Calculated properties

r²SCAN+rVV10 predicts that Ge1 P2 Pd2 Se1 (No. 2) has a bulk elastic modulus of 96 GPa.

r2SCAN gives B4 Ir1 Rh4 Sr2 (No. 69) a cell volume per atom of 14.2 Å³/atom.

r²SCAN+U predicts that Mg9 Ni8 O18 (No. 150) (remark: the magnetic order is undecided) has a magnetic moment per atom of 0.00 Bohr magnetons per atom.

r2SCAN predicts that ordered Ge0.9Si0.1 (No. 82) has a G-modulus of 57 GPa and a modulus of elasticity of 136 GPa.

r²SCAN+rVV10 predicts that Cs1 Cu3 Se2 (No. 12) has a heat of formation of -0.53 eV per atom.

r2SCAN predicts that Cr1 F3 K1 (No. 62) has a heat of formation of -2.88 eV per atom.

r2SCAN predicts that Re3 Ta1 Ti2 (No. 65) has a magnetic moment per atom of 0.00 Bohr magnetons per atom.

r2SCAN gives As1 La3 O12 V2 (No. 15) a G-modulus of 49.1 GPa and a modulus of elasticity of 131 GPa.

HSE06 with spin-orbit coupling where it matters, at 300 K gives Hg1 O3 V1 (No. 2) (carriers: holes) a hole density-of-states effective mass (HSE06) of 2.09 m_e.

HSE06 predicts that As2 Cd1 Mg1 Zn1 (No. 142) has a calculated minimum direct energy gap of 0.97 eV.

HSE06 gives Cu1 Li1 Se1 Sn2 Te2 (No. 160) a calculated VBM–CBM gap of 0.78 eV.

r²SCAN+U gives O′3-Na3Ni2SbO6 a highest Γ-point phonon frequency without LO–TO splitting of 622 cm-1.

r2SCAN gives Ga2 O5 Sr2 (No. 61) (remark: without LO-TO splitting) a maximum zone-center phonon frequency (no LO-TO splitting) of 753 cm-1.

AMSET without the carriers' screening of phonons (r²SCAN's bands fitted to HSE06's, with spin-orbit coupling) gives As2 Se1 Te2 (No. 14) (temperature: 600, bands: hse06, carriers: electrons, doping: 19) a polar optical phonon (POP) fraction of intrinsic electron scattering at 600 K of 90 %, a polar optical phonon scattering rate of electrons in the pure crystal at 600 K of 56.8 per ps, an electrical conductivity σ calculated with AMSET for 10¹⁹ cm⁻³ electron doping at 600 K of 60 S/cm and an n-type Seebeck coefficient S (10¹⁹ cm⁻³, 600 K, AMSET) of -423 μV K⁻¹.

r²SCAN+rVV10 gives Cs1 F8 O1 P1 (No. 2) a G-modulus of 5 GPa and a modulus of elasticity of 14 GPa.

r2SCAN gives Co13Ga3 (Amm2) a calculated VBM–CBM gap of 0.00 eV.